Computed values

Calculations on the Mo<sub>i</sub> defect in polar orthorhombic hafnium oxide (space group Pca2<sub>1</sub>) with HSE06 (remark: a lower state may be missing; this method missed its lab check on levels) yield an E<sub>ZPL</sub> (hole capture, initial charge +1) of 3.43 eV, a structural relaxation energy after a defect of charge +1 captures a hole of 0.90 eV, an average phonon energy for hole capture in charge state +1 of 57 meV, a classical NMP hole-capture barrier (initial charge state +1) of 1.78 eV, an emission peak energy for radiative hole capture in charge state +1 of 2.53 eV and a PL FWHM (300 K, hole capture, initial charge +1) of 0.60 eV. With DD-RSH-CAM, we obtain for the N<sub>P</sub> defect in zinc-blende gallium phosphide an E<sub>ZPL</sub> (hole capture, initial charge -1) of 2.16 eV, a structural relaxation energy after a defect of charge -1 captures a hole of 0.10 eV, an emission peak energy for radiative hole capture in charge state -1 of 2.05 eV and a PL FWHM (300 K, hole capture, initial charge -1) of 0.17 eV. With HSE06, we obtain for the Cu<sub>i</sub> defect in ferroelectric orthorhombic zirconia (remark: a lower state may be missing; the carriers may be the host's own; this method missed its lab check on levels) a ZPL energy for electron capture by the +2 charge state of 3.37 eV, a reorganization energy for electron capture by the q = +2 defect of 1.26 eV, a ⟨ħω⟩ (e⁻ capture, initial q = +2) of 69 meV, a S (Huang–Rhys, lower bound) for e⁻ capture at q = +2 of 18.4, a classical activation energy for non-radiative electron capture by a centre of charge +2 of 0.88 eV and a peak emission energy E<sub>em</sub> for electron capture at charge +2 (if radiative) of 2.11 eV. Calculations on the Sb<sub>Zr</sub> defect in ordered Hf<sub>0.5</sub>Zr<sub>0.5</sub>O<sub>2</sub> (space group Cmmm) with r²SCAN with HSE06 band edges (remark: this method missed its lab check on levels) yield an E<sub>ZPL</sub> (hole capture, initial charge -1) of 3.04 eV, a structural relaxation energy after a defect of charge -1 captures a hole of 1.16 eV, an average phonon energy for hole capture in charge state -1 of 67 meV, a lower bound to the Huang-Rhys S factor for hole capture at a centre in charge state -1 of 17.3, a classical NMP hole-capture barrier (initial charge state -1) of 0.77 eV and a PL FWHM (300 K, hole capture, initial charge -1) of 0.71 eV. Calculations on the I<sub>C</sub> defect in 3C-silicon carbide with HSE06 yield an E<sub>ZPL</sub> (hole capture, initial charge +2) of 1.36 eV, a structural relaxation energy after a defect of charge +2 captures a hole of 0.13 eV, an average phonon energy for hole capture in charge state +2 of 76 meV, a lower bound to the Huang-Rhys S factor for hole capture at a centre in charge state +2 of 1.7, a classical NMP hole-capture barrier (initial charge state +2) of 2.91 eV and an emission peak energy for radiative hole capture in charge state +2 of 1.23 eV. With r²SCAN with HSE06 band edges + a polaron self-interaction correction, we obtain for the Li<sub>Ga</sub> defect in β-gallium oxide (on the 4i site with 4 O neighbours at a mean 1.85 Å) (remark: a lower state may be missing) a ZPL energy for electron capture by the -1 charge state of 1.99 eV, a reorganization energy for electron capture by the q = -1 defect of 1.16 eV, a ⟨ħω⟩ (e⁻ capture, initial q = -1) of 58 meV, a S (Huang–Rhys, lower bound) for e⁻ capture at q = -1 of 20.0, a classical activation energy for non-radiative electron capture by a centre of charge -1 of 0.15 eV and a photoluminescence linewidth at room temperature for recombination of a conduction-band electron with the defect in charge state -1 of 0.68 eV. Calculations on the N<sub>i</sub> defect in rutile tin dioxide (space group P4<sub>2</sub>/mnm) with HSE06 (remark: a lower state may be missing; a charge may not be stable; this method missed its lab check on levels) yield an E<sub>ZPL</sub> (hole capture, initial charge +1) of 1.62 eV, a structural relaxation energy after a defect of charge +1 captures a hole of 2.06 eV, an average phonon energy for hole capture in charge state +1 of 54 meV and a classical NMP hole-capture barrier (initial charge state +1) of 0.02 eV. Calculations on the Nb<sub>Si</sub> defect in β-silicon nitride (space group P6<sub>3</sub>/m) with HSE06 (remark: this method missed its lab check on levels) yield a ZPL energy for electron capture by the +1 charge state of 3.21 eV, a reorganization energy for electron capture by the q = +1 defect of 0.70 eV, a ⟨ħω⟩ (e⁻ capture, initial q = +1) of 112 meV, a S (Huang–Rhys, lower bound) for e⁻ capture at q = +1 of 6.2, a classical activation energy for non-radiative electron capture by a centre of charge +1 of 2.26 eV and a peak emission energy E<sub>em</sub> for electron capture at charge +1 (if radiative) of 2.51 eV. Calculations on Fe on W's site in 2H-WSe2 (space group P63/mmc) with r²SCAN+rVV10 with HSE06 band edges (remark: this method missed its lab check on levels) yield an E<sub>ZPL</sub> (hole capture, initial charge -1) of 0.77 eV, a structural relaxation energy after a defect of charge -1 captures a hole of 0.01 eV and a PL FWHM (300 K, hole capture, initial charge -1) of 0.05 eV. With DD-RSH-CAM, we obtain for the Ta<sub>Hf</sub> defect in zircon-type hafnium silicate (remark: this method missed its lab check on levels) an E<sub>ZPL</sub> (hole capture, initial charge 0) of 5.62 eV, a structural relaxation energy after a defect of charge 0 captures a hole of 0.98 eV, an average phonon energy for hole capture in charge state 0 of 98 meV, a lower bound to the Huang-Rhys S factor for hole capture at a centre in charge state 0 of 10.0, a classical NMP hole-capture barrier (initial charge state 0) of 5.52 eV and an emission peak energy for radiative hole capture in charge state 0 of 4.64 eV. Calculations on Mg on Al's site in wurtzite AlN (space group P63mc) with DD-RSH-CAM (remark: this method missed its lab check on levels) yield a ZPL energy for electron capture by the 0 charge state of 5.08 eV, a reorganization energy for electron capture by the q = 0 defect of 0.91 eV, a ⟨ħω⟩ (e⁻ capture, initial q = 0) of 74 meV, a S (Huang–Rhys, lower bound) for e⁻ capture at q = 0 of 12.3, a classical activation energy for non-radiative electron capture by a centre of charge 0 of 4.74 eV and a peak emission energy E<sub>em</sub> for electron capture at charge 0 (if radiative) of 4.16 eV. With DD-RSH-CAM, we obtain for the Si<sub>i</sub> defect in hexagonal boron nitride (remark: a lower state may be missing; a charge may not be stable; this method missed its lab check on levels) a ZPL energy for electron capture by the +1 charge state of 3.37 eV, a reorganization energy for electron capture by the q = +1 defect of 1.50 eV, a ⟨ħω⟩ (e⁻ capture, initial q = +1) of 61 meV, a classical activation energy for non-radiative electron capture by a centre of charge +1 of 0.58 eV, a peak emission energy E<sub>em</sub> for electron capture at charge +1 (if radiative) of 1.87 eV and a photoluminescence linewidth at room temperature for recombination of a conduction-band electron with the defect in charge state +1 of 0.78 eV.